Calculated properties

ordered Mg₀.₂₅Zn₀.₇₅Se (P4̄3m, cubic), interstitial O, alloy with an ordered atomic arrangement / r²SCAN / QTAIM charge of the O atom with the defect in the +1 charge state -1.17 e / QTAIM charge of the O atom with the defect in the 0 charge state -1.20 e / QTAIM charge of the O atom with the defect in the -2 charge state -1.41 e
clean GaP(110), neutral O atom on P's site, 1.25 nm² cell / r²SCAN+rVV10 (remark: includes a rearrangement of the surface) / Bader charge of O in the second subsurface layer -1.30 e / oxygen Bader charge, fourth atomic layer -1.29 e